Sc4TeSe3 (Pmmm), neutral O interstitial, 32-atom cell, from the pure elements
functional: hybrid DFT (HSE06)
remark: doubtful: it includes the strain energy of another functional's geometry
energy of formation: -4.49 eV

tetragonal Cs2MoCl4I2 (#139), neutral V_Cl, cell size N_atoms = 36
functional: DFT (r2SCAN)
net magnetic moment of the simulation cell (spin only): 9 μ_B
maximum atom-resolved spin moment: 1.894 μ_B

rhombohedral Ga2AlB5N8 (#160)
functional: DFT (PBEsol)
Voigt–Reuss–Hill shear modulus: 171.2 GPa
E_Hill: 425.0 GPa
elastic constant C11: 493.7 GPa
elastic constant C12: 159.2 GPa

monoclinic ordered Hg0.375Zn0.625Te (#8)
functional: hybrid DFT (HSE06)
calculated max. energy gap near E_F: 1.101 eV
calculated E_LUMO − E_HOMO: 1.101 eV